compound	space group	system	functional	remark	result
gaseous SnF4(PMe3)⁺	-	doublet, cation of: tetrafluoro(trimethylphosphine)tin	ωB97X-D3(BJ)	-	zero-point energy 3.321 eV
Si2N2O	Cmc21	Al on Si's site next to a vacancy of N, charge 0, atom: Al with 1 O at 1.67 Å and 2 N at 1.78 Å, part of the defect	HSE06 ΔSCF on r2SCAN geometries	such values missed their lab check, which had only other elements	Al 2p BE shift referenced to the aluminum-on-silicon defect with charge -1 1.78 eV